Simulation summary

According to r2SCAN+U, Sr4NbVO8 (space group Cmmm) has a V/N of 14.1 A^3/atom. At the r2SCAN level, AgMgCr4Se8 (space group F-43m, cubic) shows a bulk modulus B0 of 71 GPa.